Simulation summary

r2SCAN gives SrAlSn (P63/mmc) a formation energy from the elements of -0.53 eV per atom.